First-principles data

At the transition-state theory with Eckart tunneling on r²SCAN-D4//ωB97X-D3(BJ) level, the gas-phase reaction SiHCl<sub>2</sub>I + HI → SiCl<sub>2</sub>I<sub>2</sub> + H<sub>2</sub> (remark: the same calculation in ωB97M-V missed its lab check on rates) shows a log10 rate constant (cm3 molecule-1 s-1, 100 °C, high-P limit) of -35.9, a log10 rate constant (cm3 molecule-1 s-1, 200 °C, high-P limit) of -31.2, a log10 rate constant (cm3 molecule-1 s-1, 300 °C, high-P limit) of -28.0 and a log10 rate constant (cm3 molecule-1 s-1, 400 °C, high-P limit) of -25.8.
At the ωB97M-V//ωB97X-D3(BJ) level, the RC for the gas-phase protolysis RuOF<sub>4</sub> + (CH<sub>3</sub>)<sub>3</sub>CNH<sub>2</sub> → RuO((CH<sub>3</sub>)<sub>3</sub>CNH)F<sub>3</sub> + HF (singlet spin state) (remark: not checked against measurements) shows a H − H(separated reactants) at 298 K of -113.3 kJ/mol.
According to DD-PBE0 on r²SCAN geometries, an interstitial Co atom in a-SiO<sub>2</sub> with an OH:Si ratio of 1:6 (defect charge 0, energetically preferred site of each cell, arithmetic mean over cells) (remark: not checked against measurements; the glass is a bond-switching model) has an insertion energy relative to an isolated Co atom of -1.82 eV.
At the ωB97M-V/SMD//B3LYP-D4 level, Si(OH)<sub>2</sub>F–OSi(OH)<sub>3</sub> + H<sub>3</sub>O⁺(aq) (Si–O acid hydrolysis, SiO<sub>2</sub> cluster model) (extra explicit waters: 6, etchant: 1 M, mechanism: associative) (remark: this method missed its lab check; probably too high, as the hydronium must stay beside the bond) shows an electronic energy of the post-reaction complex with respect to the separated reactants of -56.8 kJ/mol.
At the LAK ΔSCF on r²SCAN geometries level, a C atom (bonded to 6 Ti at 2.01 to 2.16 Å; 4.1 Å from the defect's centre; 2.0 Å into the electrode from the electrode's outer plane) at F on C's site (2.1 Å into the electrode from the electrode's outer plane) in a stack of monoclinic HfO2(001) between Ti3AlC(001) electrodes (remark: atoms' shifts narrowly missed their lab check; one small model of the interface; includes a wider rearrangement of the stack; the stack's own moments are left out) shows a C 1s BE (vs. E<sub>F</sub>, calibrated to one measured line) of 282.12 eV and a C 1s XPS chemical shift from the mean line of the electrode interior in the defect-free stack of 0.11 eV.
According to optB88-vdW//rev-vdW-DF2, the reaction NiCp(NO)* → Ni(Cp)* + NO* on Al/Ni-terminated NiAl(110) precovered with 22.4 Ni per nm² (0.94 nm² surface supercell) (remark: the same calculation in rev-vdW-DF2 missed its lab check on clean surfaces' barriers; the surface itself rearranges; the layer rearranges into a higher form than its reference, and a lower one may exist; it binds differently on the clean surface) has a ΔE<sub>a</sub>,app (covered − clean), with gas-phase reference states of -1.65 eV.
According to HISS, a P-on-In antisite defect in zinc blende indium phosphide in F-43m (N↑ − N↓ equivalent to 0 μB at q = +2 and 1 μB at q = +1) (remark: such values missed their lab check) has a PL FWHM (0 K, electron capture, initial charge +2) of 0.13 eV and a luminescence band width at 0 K for capture of a hole by the defect with charge +1 of 0.25 eV.
According to DD-PBE0 on r²SCAN geometries, an extra Rh atom in amorphous LaAlO3 (charge +1, Fermi level at mid-gap, mean over cells' lowest sites) (remark: not checked against measurements; a learned potential made the glass) has an insertion energy relative to an isolated Rh atom of -3.08 eV.
According to optB88-vdW on rev-vdW-DF2 geometries, an ordered monolayer of the thiol C6H5F9S (R-SH → RS* + ½ H2, R = 1H,1H,2H,2H-perfluorohexyl) on bare Cu(100) substrate (1-molecule cell, 2.25 molecules/nm²) (remark: not checked against measurements; noisy by about 0.05 eV) has a bare-surface work function Φ<sub>0</sub> of 4.83 eV.
According to rev-vdW-DF2//r²SCAN+rVV10, the etch step CF3(g) → CF3 (on the site's neighbour Si), with none of the surface's bonds parted (the first reaction of CF3• near the Si-Si back bond of (*Si)2(*SiF)SiF) on Si(100)-(2×1), with one F on each dimer atom (1.18 nm² cell) (remark: r2SCAN+rVV10 missed its lab check on barriers; another bond may react more easily; semilocal DFT tends to lower or remove radicals' barriers) has a ΔE‡ relative to the adsorbed reactants of 0.31 eV, a ΔE<sub>TS</sub> vs. isolated reactants of 0.10 eV, an E<sub>a</sub>,rev of 0.38 eV and an overall E<sub>a</sub> (max. rise from any state to a later state) of 0.31 eV.
At the PBEsol ΔSCF on r²SCAN+rVV10 geometries level, an N atom (bonded to 2 H and C, and to La of the surface; donating 2 H bonds to O) of intact adsorbed aniline on hydroxylated h-La<sub>2</sub>O<sub>3</sub>(0001) with 10.0 OH nm⁻² (θ = 0.83 nm⁻²) (remark: its lab check passed, but had no case like this; one of several forms of this termination; the surface is metastable, as it has a lower form; a bond of the surface opens; a little less sure, as it converged slowly) shows a N 1s binding energy (referenced to the vacuum level of the adsorbate-free surface, calibrated to one measured line) of 403.23 eV.
According to HISS, an N vacancy with added F near the HfO<sub>2</sub>/GaN(0001) interface (1.5 Å inside GaN from interface 1, HfO<sub>2</sub>/GaN on the (0001) Ga face) (remark: one site in one model; a metastable level in HSE06; includes a wider rearrangement of the stack; the same calculation in HSE06 missed its lab check) has a thermodynamic charge-state transition energy (+2/+1) from the valence band top of GaN of 3.39 eV.
At the optB88-vdW//rev-vdW-DF2 level, MoI<sub>4</sub>* → MoI<sub>3</sub>* + I* on H-precovered, Si-terminated Mo<sub>3</sub>Si(110) (14.8 H/nm²) (1.35 nm² surface supercell) (remark: the same calculation in rev-vdW-DF2 missed its lab check on clean surfaces' barriers; the layer rearranges into a higher form than its reference, and a lower one may exist; an adsorbed state may be short-lived) shows a transition-state energy relative to the adsorbed reactant of 0.59 eV.
According to rev-vdW-DF2 on r²SCAN+rVV10 geometries, one H2 molecule in In<sub>2</sub>O<sub>3</sub> in the amorphous state (deepest energy well in a single cell, centered 2.06 Å from the closest atom of the undisturbed matrix, with a closest contact of 1.80 Å between H and O) (remark: not checked against measurements; a learned potential made the glass; for the intact gas, which may also react with the glass) has a solution energy (relative to the free gas, negative if bound) of 0.08 eV.
According to r²SCAN on r²SCAN+rVV10 geometries, a surface Ti atom (bonded to 5 N, and to Cl of the adsorbate; 0.1 Å above the adsorbate-free surface's top heavy atom; one of 2 alike) beside reacted SOCl2 (split into OS (on Ti) and 2 × Cl (on Ti)) on clean TiN(100) surface (θ = 0.86 nm⁻²) (remark: other products may be lower) has a Bader charge on Ti in the ground state of 1.94 e and a Bader charge on Ti in the core-hole state, including the charge of the hole of 1.56 e.
At the LAK with a full core hole on r²SCAN geometries level, the mean spectrum of 8 random O atoms in non-crystalline Ga-Zn oxide of metal composition Ga:Zn = 1:1 (quenched structure 2, no defects, broadening of 1 eV, energy axis shifted so the ZnO peak matches experiment) (remark: not checked against measurements; a learned potential made the glass) shows an O K-edge σ<sub>abs</sub> at peak 1 of 2 of 0.96 Mb and a maximum cross-section σ<sub>max</sub> of O K-edge absorption peak 2 of 2 of 0.86 Mb.
According to DFT-HSE06, a pair made of an In substitutional on Ga and a Mg substitutional on Ga in monoclinic gallium oxide (charge +1, spin 1, on the Ga site with 6 O at a mean 2.00 Å and the Ga site with 6 O at a mean 2.00 Å, about C1 symmetry, nucleus: Mg with 6 O at 1.96 to 2.15 Å, part of the defect, 2.15 Å from the atom with the most spin) has a ²⁵Mg nuclear quadrupole coupling constant of -10.0 MHz, an asymmetry of the EFG tensor of 0.65, an integrated spin magnetization in the atom's Voronoi volume of -0.007 electrons, a s-orbital spin population in the atom's PAW sphere of -0.002 electrons, an integrated p spin density inside the atomic PAW sphere of -0.002 electrons and a N<sub>d</sub>↑ − N<sub>d</sub>↓ in the atom's PAW sphere of -0.001 electrons.
At the DFT-r2SCAN level, Sn in I41/amd (white-tin-type structure, in shear on (010) along [100], other stresses relaxed) shows an initial shear modulus of 30 GPa.
At the harmonic transition-state theory on optB88-vdW//rev-vdW-DF2 level, the reaction SiH2Cl2* → SiHCl2* + H* on Si-terminated CoSi2(111) precovered with 2.7 Me-amd per nm² (1.49 nm² cell, Me-amd: N,N'-dimethylacetamidinate) (remark: the same calculation in rev-vdW-DF2 missed its lab check on clean surfaces' barriers; the layer rearranges into a lower form than its reference; the layer has a lower arrangement that the search missed) shows a log10 of the reverse rate constant in s⁻¹ at 300 °C, per site at unit coverages of 6.6.
According to DFT-HSE06, H at an interstitial site near the interface between HfO<sub>2</sub>/SiO<sub>2</sub> and strained Si<sub>0.5</sub>Ge<sub>0.5</sub>(001) (in-plane lattice parameter of Si) (0.6 Å into the amorphous SiO2 from interface 1, the upper (001) face of Si0.5Ge0.5 against SiO2, bonded to 1 Ge + 1 Si at charge +1, bonded to 1 Si at charge -1) (remark: one site in one model; its rebonding leaves an atom further out short of a bond) has a net spin moment of the cell at charge -1 of 0.00 μ_B, a minimum bond length at the H atom (H–Si bond), charge state -1 of 1.490 angstrom and a partial charge of the hydrogen atom from intrinsic atomic orbitals, charge state -1 of -0.19 e.
According to r²SCAN on HSE06 geometries, a Tc substitutional on Sn in rutile tin dioxide (charge +1, spin 1, about C2h symmetry, nucleus: Sn with 6 O at 2.05 to 2.13 Å, 3.2 Å from the atom with the most spin, mean of 2 alike) (remark: the isotropic part lacks core polarization) has an a<sub>iso</sub>(¹¹⁹Sn) of -392 MHz and a ¹¹⁹Sn dipolar hyperfine coupling T (A∥ = a<sub>iso</sub> + 2T) of -7.81 MHz.
At the r²SCAN+rVV10 level, the band of the wag of CH2 bonded to C and N (mixed with the umbrella of CH3 bonded to C; 2 modes per cell) at the reacting site before the step O-H* + O-SiH2(NEt2)* → (O)2SiH2* + HNEt2 (earlier: SiH2(NEt2)2 binds at O-H and loses NEt2 as HNEt2) on amorphous InGaZnO<sub>4</sub> with 6.9 OH/nm² (1.2 nm² supercell) (remark: such values missed their lab check in r2SCAN+rVV10; one small patch, and a learned potential made the glass) shows a harmonic vibrational frequency (intensity-weighted average) of 1397 cm^-1 and a harmonic frequency with H replaced by D of 1215 cm^-1.
At the HSE06 on r²SCAN geometries level, a Ga atom (bonded to 5 O at 1.84 to 2.16 Å) in amorphous In-Ga oxide (In:Ga = 2:1) (defect-free, quenched sample 6) (remark: such values missed their lab check; a learned potential made the glass) shows a ⁷¹Ga quadrupolar coupling constant C_Q of 17.7 MHz.
According to collision-limit rate theory on ωB97M-V//ωB97X-D3(BJ), the gas-phase ligand exchange ScCp2Cl + AlH3 → ScHCpCl + AlH2Cp (remark: not checked against measurements; no saddle was found, and the real rate may be far lower; the pair may be trapped as a complex) has an upper limit to log10 of the reaction efficiency k/k<sub>coll</sub> at 100 °C (high-pressure limit) of -16.4, an upper limit to log10 of the reaction efficiency k/k<sub>coll</sub> at 200 °C (high-pressure limit) of -12.5, an upper limit to log10 of the reaction efficiency k/k<sub>coll</sub> at 300 °C (high-pressure limit) of -10.0 and an upper limit to log10 of the reaction efficiency k/k<sub>coll</sub> at 400 °C (high-pressure limit) of -8.2.
At the r²SCAN+rVV10 level, MeOH adsorbed on α-quartz SiO2(10-10) with 7.6 vicinal silanols per nm² (coverage 0.76 per nm², intact) shows a substrate deformation energy E<sub>def</sub>,sub of 0.25 eV, an adsorbate preparation energy of 0.02 eV, an adsorbate-surface interaction energy relative to the deformed fragments of -1.02 eV, a nonlocal correlation contribution to the adsorption energy (dispersion) of -0.15 eV, a zero-point energy change upon adsorption (ΔZPE) of 0.07 eV and a highest harmonic wavenumber of the adsorbate of 3489 cm^-1.
At the DFT-r2SCAN level, C transport along the coincidence interface of Cu(111) with Mo(110) (10:8 interface supercell, azimuthal rotation 5.3°, misfit strain of 0.3% and -1.7% taken up by Mo) (remark: this method missed its lab check; an idealized interface) shows a relative energy of substitutional C, referenced to the most stable C state there of 0.89 eV and an E(C_i) − E(most stable C state there) of 0.00 eV.
According to ωB97M-V/SMD//B3LYP-D4, Si–O bond cleavage in Si(OH)<sub>2</sub>F-OSiH<sub>3</sub> (a cluster model of SiO<sub>2</sub>) by HF<sub>2</sub>⁻ in aqueous solution (extra explicit waters: 6, etchant: 1 M, mechanism: associative) (remark: this method missed its lab check) has a Gibbs free energy of the reactant complex relative to the separated reactants at 25 °C of 19.9 kJ/mol, a first transition-state free energy referenced to the reactants at infinite separation (silicon–fluorine bond formation, 25 °C) of 37.1 kJ/mol, a ΔG(INT1, adduct) at 25 °C relative to separated reactants of 13.5 kJ/mol, a second-intermediate free energy referenced to the free reactants (adduct, 25 °C) of 28.0 kJ/mol, a free energy at 25 °C of the third activated complex (cleavage of the Si-O bond) with the separated reactants taken as zero of 30.5 kJ/mol and a relative free energy of the product complex (PC) at 25 °C, with the sum of the isolated reactants set to zero of 12.2 kJ/mol.
At the r²SCAN+rVV10 level, one Xe atom in GeS<sub>2</sub> in the amorphous state (bottleneck geometry for a single cell: centre to nearest atom of the empty glass 2.59 Å, shortest guest–glass separation Xe···S 3.30 Å) (remark: not checked against measurements; a learned potential made the glass; the top is approximate, as no saddle converged) shows a permeation barrier (highest point on the lowest-barrier path through the glass, relative to the free gas) of 0.82 eV, a bottleneck energy of the easiest diffusion path through the glass, relative to the most stable site of 0.83 eV and a zero-point vibrational energy correction to the permeation barrier height of 0.01 eV.
According to DFT-r2SCAN, cleavage on the (001) plane of BaTiO3 in P4mm (tetragonal perovskite structure, cut between atomic planes 1.97 Å apart, with O outermost on one side and Ba on the other) (remark: in r2SCAN the structure is unstable, or nearly so, even before it's strained; on a k-mesh that may miss the band edges) has a calculated bandgap at a rigid opening displacement of 0.15 Å of 2.03 eV, a calculated bandgap at a rigid opening displacement of 0.3 Å of 1.81 eV, a calculated bandgap at a rigid opening displacement of 0.45 Å of 1.58 eV, a calculated bandgap at a rigid opening displacement of 0.6 Å of 1.35 eV, a calculated bandgap at a rigid opening displacement of 0.8 Å of 1.03 eV and a calculated bandgap at a rigid opening displacement of 1.05 Å of 0.62 eV.
At the rev-vdW-DF2 level, the deposition of MoSi<sub>2</sub>(s) from MoCl<sub>4</sub>(g) and 10/3 SiH<sub>3</sub>N(CH<sub>3</sub>)<sub>2</sub>(g) releasing 4/3 SiCl<sub>3</sub>N(CH<sub>3</sub>)<sub>2</sub>(g), 2 CH<sub>3</sub>NCH<sub>2</sub>(g) and 6 H<sub>2</sub>(g) (remark: this method missed its lab check, putting depositions too far uphill) shows a ΔE<sub>el</sub> for the reaction of -1.99 eV, a Gibbs free energy change at 200 °C for gaseous reactants and products each at 1 bar of -4.94 eV, a Gibbs free energy change at 300 °C for gaseous reactants and products each at 1 bar of -5.45 eV and a Gibbs free energy change at 400 °C for gaseous reactants and products each at 1 bar of -5.97 eV.
According to RPBE on r²SCAN geometries, a Sn substitutional on C in tantalum carbide in Fm-3m (rich limits from the elemental reference phases or the onset of spontaneous vacancy formation, neglecting secondary compound phases) (remark: not checked against measurements) has a dissolution energy of Sn from bulk Sn (Ta-rich) of 8.05 eV and a dissolution energy of Sn from bulk Sn (C-rich) of 8.47 eV.
According to DFT-r2SCAN, an O atom (bonded to 4 Zn at 1.90 to 2.06 Å) in non-crystalline Ga-Zn oxide of metal composition Ga:Zn = 1:5 (defect-free quenched configuration #5) (remark: such values missed their lab check; a learned potential made the glass) has a nuclear quadrupole coupling constant C_Q of ¹⁷O of 2.95 MHz and an asymmetry η<sub>Q</sub> of the quadrupole coupling tensor of 0.44.